Simulation summary

## CaSc5Al3 (P63/mcm)
DFT-r2SCAN results
volume per atom: 22.3 A^3/atom

## C7H5NO3S (P21/c)
r2SCAN+rVV10 results
formation energy: -0.30 eV/atom